Within MACE-MPA-0 (machine-learned potential), rhombohedral Au9Cd3Sn2Pb (space group R3) (remark: doubtful: the cell and its end members may not have kept one structure) is found to have an energy of mixing from Au3CdPb and Au3CdSn in the P3m1 structure of -1.413 meV/atom.